First-principles data

Formula & Symmetry & System & Method & Conduction-band effective mass [m_0] \\
\hline
rhombohedral BN & - & atomically thin sheet, 3 layers & non-SCC DFTB+LJ (tight binding) & 0.54 \\
BP & P6_3/mmc & atomically thin sheet, 2 layers & LDA & 0.07 \\